Relaxed structures from a DFT study of O3 adsorbed on Ru(0001) precovered with 2.0 tmm per nm²

They can include metastable forms and reference structures, such as a clean host or a free molecule. Learned potentials proposed many of the starting structures, and made any amorphous part.

A slab (C8H12O3Ru64), relaxed in rev-vdW-DF2 with the first 32 atoms held:
87
Lattice="10.8425 0 0 -5.4212 9.3898 0 0 0 22.5" pbc="T T F"
Ru 0 1.565 6
Ru 2.711 1.565 6
Ru 5.421 1.565 6
Ru 8.132 1.565 6
Ru -1.355 3.912 6
Ru 1.355 3.912 6
Ru 4.066 3.912 6
Ru 6.777 3.912 6
Ru -2.711 6.26 6
Ru 0 6.26 6
Ru 2.711 6.26 6
Ru 5.421 6.26 6
Ru -4.066 8.607 6
Ru -1.355 8.607 6
Ru 1.355 8.607 6
Ru 4.066 8.607 6
Ru 1.355 0.783 8.138
Ru 4.066 0.783 8.138
Ru 6.777 0.783 8.138
Ru 9.487 0.783 8.138
Ru 0 3.13 8.138
Ru 2.711 3.13 8.138
Ru 5.421 3.13 8.138
Ru 8.132 3.13 8.138
Ru -1.355 5.477 8.138
Ru 1.355 5.477 8.138
Ru 4.066 5.477 8.138
Ru 6.777 5.477 8.138
Ru -2.711 7.825 8.138
Ru 0 7.825 8.138
Ru 2.711 7.825 8.138
Ru 5.421 7.825 8.138
Ru -4.061 8.607 10.249
Ru 5.453 1.547 10.287
Ru 8.109 1.548 10.289
Ru 0.015 1.563 10.258
Ru 2.706 1.561 10.266
Ru -1.358 3.906 10.279
Ru 1.353 3.903 10.259
Ru 4.079 3.906 10.273
Ru 6.782 3.897 10.256
Ru -2.699 6.265 10.257
Ru 0 6.251 10.271
Ru 2.715 6.261 10.25
Ru 5.427 6.261 10.256
Ru -1.351 8.608 10.267
Ru 1.363 8.606 10.261
Ru 4.057 8.603 10.283
Ru 4.048 0.819 12.304
Ru 9.52 0.819 12.31
Ru -0.008 3.126 12.305
Ru 2.708 3.114 12.303
Ru -1.336 5.496 12.309
Ru 4.043 5.515 12.317
Ru 6.791 5.493 12.284
Ru 1.356 0.801 12.361
Ru 5.421 3.179 12.356
Ru 8.149 3.168 12.368
Ru 1.336 5.404 12.37
Ru -2.671 7.833 12.369
Ru -0.082 7.772 12.357
Ru 2.779 7.751 12.427
Ru 5.427 7.847 12.356
Ru 6.778 0.842 12.514
O 1.296 8.475 13.523
O 3.25 6.363 14.036
O 2.001 5.584 14.215
C 1.409 0.764 14.532
C 6.796 2.821 14.547
C 8.079 3.484 14.522
C 5.555 3.563 14.491
C -2.743 7.979 14.535
C 5.587 7.973 14.514
C -4.001 8.704 14.513
C 6.752 1.378 14.616
H 8.076 4.544 14.809
H 5.624 4.626 14.759
H 0.5 1.223 14.938
H 2.321 1.239 14.914
H 5.639 6.957 14.921
H -1.884 8.541 14.92
H 4.723 8.523 14.905
H 7.644 0.895 15.034
H 5.821 0.954 15.013
H 8.91 2.932 14.975
H 4.688 3.082 14.959
H -2.797 6.971 14.962

A slab (C8H12O3Ru64), relaxed in rev-vdW-DF2 with the first 32 atoms held:
87
Lattice="10.8425 0 0 -5.4212 9.3898 0 0 0 22.5" pbc="T T F"
Ru 0 1.565 6
Ru 2.711 1.565 6
Ru 5.421 1.565 6
Ru 8.132 1.565 6
Ru -1.355 3.912 6
Ru 1.355 3.912 6
Ru 4.066 3.912 6
Ru 6.777 3.912 6
Ru -2.711 6.26 6
Ru 0 6.26 6
Ru 2.711 6.26 6
Ru 5.421 6.26 6
Ru -4.066 8.607 6
Ru -1.355 8.607 6
Ru 1.355 8.607 6
Ru 4.066 8.607 6
Ru 1.355 0.783 8.138
Ru 4.066 0.783 8.138
Ru 6.777 0.783 8.138
Ru 9.487 0.783 8.138
Ru 0 3.13 8.138
Ru 2.711 3.13 8.138
Ru 5.421 3.13 8.138
Ru 8.132 3.13 8.138
Ru -1.355 5.477 8.138
Ru 1.355 5.477 8.138
Ru 4.066 5.477 8.138
Ru 6.777 5.477 8.138
Ru -2.711 7.825 8.138
Ru 0 7.825 8.138
Ru 2.711 7.825 8.138
Ru 5.421 7.825 8.138
Ru -4.061 8.61 10.243
Ru 0.007 1.56 10.272
Ru 2.72 1.559 10.259
Ru 5.42 1.56 10.271
Ru 8.126 1.551 10.264
Ru -1.34 3.916 10.262
Ru 1.365 3.894 10.255
Ru 4.061 3.899 10.267
Ru 6.767 3.906 10.259
Ru -2.703 6.266 10.281
Ru 0.018 6.258 10.267
Ru 2.715 6.256 10.275
Ru 5.417 6.254 10.26
Ru -1.361 8.614 10.259
Ru 1.359 8.608 10.262
Ru 4.059 8.61 10.265
Ru 9.495 0.823 12.312
Ru 0.013 3.131 12.296
Ru 2.706 3.156 12.313
Ru 8.184 3.169 12.329
Ru -1.341 5.483 12.307
Ru 6.784 5.475 12.301
Ru -2.745 7.798 12.341
Ru 0.056 7.84 12.324
Ru 5.34 7.788 12.325
Ru 1.315 0.763 12.353
Ru 4.045 0.776 12.38
Ru 6.819 0.812 12.365
Ru 5.427 3.172 12.364
Ru 1.322 5.45 12.383
Ru 4.081 5.508 12.373
Ru 2.686 7.797 12.522
O 4.139 7.016 13.759
O 1.159 7.517 14.053
O 1.05 6.043 14.251
C 1.23 0.581 14.515
C 3.731 0.587 14.509
C 7.123 1.137 14.491
C 7.087 2.594 14.486
C 5.83 3.334 14.492
C 8.332 3.322 14.492
C -2.904 7.79 14.505
C -2.942 9.239 14.489
H 8.084 0.717 14.823
H 5.932 4.378 14.823
H 8.285 4.36 14.845
H 0.355 0.015 14.858
H 4.563 0.017 14.937
H 1.288 1.587 14.946
H 3.634 1.591 14.938
H 9.209 2.783 14.867
H -3.82 7.3 14.857
H -1.987 7.353 14.921
H 6.287 0.633 14.98
H 4.995 2.844 14.998

A slab (C8H12O3Ru64), relaxed in rev-vdW-DF2 with the first 32 atoms held:
87
Lattice="10.8425 0 0 -5.4212 9.3898 0 0 0 22.5" pbc="T T F"
Ru 0 1.565 6
Ru 2.711 1.565 6
Ru 5.421 1.565 6
Ru 8.132 1.565 6
Ru -1.355 3.912 6
Ru 1.355 3.912 6
Ru 4.066 3.912 6
Ru 6.777 3.912 6
Ru -2.711 6.26 6
Ru 0 6.26 6
Ru 2.711 6.26 6
Ru 5.421 6.26 6
Ru -4.066 8.607 6
Ru -1.355 8.607 6
Ru 1.355 8.607 6
Ru 4.066 8.607 6
Ru 1.355 0.783 8.138
Ru 4.066 0.783 8.138
Ru 6.777 0.783 8.138
Ru 9.487 0.783 8.138
Ru 0 3.13 8.138
Ru 2.711 3.13 8.138
Ru 5.421 3.13 8.138
Ru 8.132 3.13 8.138
Ru -1.355 5.477 8.138
Ru 1.355 5.477 8.138
Ru 4.066 5.477 8.138
Ru 6.777 5.477 8.138
Ru -2.711 7.825 8.138
Ru 0 7.825 8.138
Ru 2.711 7.825 8.138
Ru 5.421 7.825 8.138
Ru 4.082 8.608 10.249
Ru 0.001 1.561 10.271
Ru 2.712 1.555 10.266
Ru 5.41 1.557 10.272
Ru 8.141 1.557 10.258
Ru -1.35 3.907 10.263
Ru 1.352 3.901 10.288
Ru 4.071 3.894 10.259
Ru 6.78 3.906 10.273
Ru 2.705 6.246 10.255
Ru -2.711 6.263 10.276
Ru 0.001 6.254 10.268
Ru 5.42 6.265 10.261
Ru -4.066 8.603 10.268
Ru -1.36 8.607 10.293
Ru 1.345 8.599 10.259
Ru 6.799 0.788 12.316
Ru 9.399 0.757 12.328
Ru 5.47 3.139 12.348
Ru 2.742 3.162 12.348
Ru 8.137 3.175 12.309
Ru -1.378 5.498 12.317
Ru 1.335 5.474 12.313
Ru 4.088 5.464 12.291
Ru 6.8 5.493 12.311
Ru -2.724 7.793 12.331
Ru -0.034 7.809 12.32
Ru 2.651 7.766 12.337
Ru 1.324 0.79 12.386
Ru 4.064 0.774 12.382
Ru -0.019 3.129 12.376
Ru 5.384 7.775 12.375
C 8.525 0.304 14.3
O 1.005 0.848 14.336
O -0.184 2.983 14.324
C 3.306 8.24 14.428
C 4.139 1.028 14.538
C 4.26 2.477 14.499
C 5.564 3.107 14.509
C 3.08 3.326 14.483
C 2.152 7.388 14.475
C 4.663 7.677 14.464
H 7.482 0.601 14.556
H 9.228 0.953 14.848
H 3.29 4.358 14.803
H 2.283 6.36 14.828
H 1.201 7.835 14.788
H 3.193 0.647 14.934
H 6.393 2.499 14.89
H 5.592 4.132 14.898
H 4.7 6.663 14.89
H 5.424 8.33 14.913
H 5.015 0.511 14.952
H 2.183 2.923 14.958
O 0.376 1.887 15.09

A slab (C8H12O3Ru64), relaxed in rev-vdW-DF2 with the first 32 atoms held:
87
Lattice="10.8425 0 0 -5.4212 9.3898 0 0 0 25" pbc="T T F"
Ru 0 1.565 6
Ru 2.711 1.565 6
Ru 5.421 1.565 6
Ru 8.132 1.565 6
Ru -1.355 3.912 6
Ru 1.355 3.912 6
Ru 4.066 3.912 6
Ru 6.777 3.912 6
Ru -2.711 6.26 6
Ru 0 6.26 6
Ru 2.711 6.26 6
Ru 5.421 6.26 6
Ru -4.066 8.607 6
Ru -1.355 8.607 6
Ru 1.355 8.607 6
Ru 4.066 8.607 6
Ru 1.355 0.783 8.138
Ru 4.066 0.783 8.138
Ru 6.777 0.783 8.138
Ru 9.487 0.783 8.138
Ru 0 3.13 8.138
Ru 2.711 3.13 8.138
Ru 5.421 3.13 8.138
Ru 8.132 3.13 8.138
Ru -1.355 5.477 8.138
Ru 1.355 5.477 8.138
Ru 4.066 5.477 8.138
Ru 6.777 5.477 8.138
Ru -2.711 7.825 8.138
Ru 0 7.825 8.138
Ru 2.711 7.825 8.138
Ru 5.421 7.825 8.138
Ru -0.001 1.563 10.266
Ru 2.722 1.563 10.26
Ru 5.419 1.567 10.263
Ru 8.143 1.564 10.266
Ru -1.35 3.905 10.272
Ru 1.359 3.91 10.284
Ru 4.073 3.904 10.261
Ru 6.783 3.91 10.285
Ru -2.709 6.259 10.27
Ru 0.009 6.259 10.272
Ru 2.712 6.261 10.265
Ru 5.43 6.26 10.264
Ru -4.062 8.6 10.263
Ru -1.35 8.602 10.284
Ru 1.362 8.598 10.266
Ru 4.068 8.606 10.251
Ru 1.356 0.782 12.301
Ru 6.782 0.779 12.305
Ru -0.012 3.147 12.323
Ru 8.149 3.148 12.325
Ru -1.354 5.477 12.331
Ru 1.334 5.48 12.322
Ru 4.069 5.478 12.302
Ru 6.806 5.481 12.323
Ru -2.7 7.797 12.322
Ru -0.007 7.801 12.324
Ru 4.069 0.759 12.362
Ru 9.49 0.796 12.378
Ru 2.697 3.14 12.359
Ru 5.444 3.137 12.365
Ru 2.701 7.817 12.378
Ru 5.438 7.816 12.374
C 9.509 0.669 14.542
C 4.046 0.897 14.52
C 4.061 2.349 14.506
C 2.811 3.087 14.52
C 5.327 3.06 14.526
C 2.821 7.885 14.54
C 5.34 7.875 14.54
C 4.084 8.606 14.52
H 3.124 0.448 14.913
H 4.942 0.428 14.943
H -0.415 1.122 14.937
H 1.95 2.542 14.928
H 6.17 2.492 14.942
H 2.875 4.108 14.919
H 5.281 4.08 14.929
H 2.878 6.865 14.941
H 5.281 6.857 14.944
H -4.649 8.429 14.948
H 8.612 1.127 14.973
H 1.98 8.447 14.963
O 6.677 0.643 16.752
O 7.235 0.876 17.918
O 8.292 1.619 17.919
